Computed values

compound; case; functional; remark; result
bare cubic TaN(100), distorted; "Mo atom (in Cl4MoO; bonded to O and 4 Cl, and to N and 2 Ta of the surface) of reacted MoOCl4 (split into Cl4Mo (on N and Ta) and O (on Ta)), coverage 0.65 per nm²"; r2SCAN ΔSCF on r2SCAN+rVV10 geometries; "its lab check passed, but had no case like this; the thin slab distorts; the surface is metastable, as it has a lower form; the slab is probably too thin, so it may be 0.4 eV off; its calibration, in a metal, may not carry over; other products may be lower; less sure for a transition metal in a compound"; Mo 3d5/2 BE (vs. E_F, one-point calibration to experiment) 228.43 eV
adsorbate-free Mo (110) facet; "surface Mo atom (bonded to H and 10 Mo, and to Si of the adsorbate; level with the adsorbate-free surface's top heavy atom; one of 2 alike) beside reacted SiH2(NHtBu)2 (split into C8H21N2Si (on Mo) and H (on Mo)), coverage 0.65 per nm²"; PBEsol ΔSCF on r2SCAN+rVV10 geometries; "its lab check passed, but had no case like this; other products may be lower"; "Mo 3d5/2 BE (vs. E_F, one-point calibration to experiment) 227.52 eV; Mo 3d5/2 relative binding energy (substrate line set to zero) -0.38 eV"
hydroxylated m-HfO₂(1̄11) with terminal and bridging OH coverages of 2.3 and 2.3 nm⁻²; "Mo atom (in MoO2; bonded to 2 O, and to 3 O of the surface) of the adsorbed product of the step O-H* + O-MoO2Cl* → (O)2MoO2* + HCl (earlier: MoO2Cl2 binds at O-H and loses Cl as HCl), coverage 0.76 per nm²"; PBEsol ΔSCF on r2SCAN+rVV10 geometries; "its lab check passed, but had no case like this; its calibration, in a metal, may not carry over; the product may have lower forms; functionals disagree widely; less sure for a transition metal in a compound"; Mo 3d5/2 BE (vs. E_vac of the adsorbate-free surface, one-point calibration to experiment) 236.53 eV